{"formula": "vapor-phase conversion of TaH2I3 and SiH4 into TaH3I2 and SiH3I by exchange of ligands", "xc": "ωB97X-D3(BJ)", "Ta-H bond length in the first product (bond formed by the reaction) [Å]": 1.72, "MBO(Ta–H) for the new bond in the first product": 0.95, "q_Hirshfeld(Ta) in product 1 [e]": 0.38, "d(Si–I) of the new bond in the second product [Å]": 2.42, "MBO of the newly formed Si–I bond in product 2": 1.14, "net charge on Si in the second product from Hirshfeld population analysis [e]": 0.28}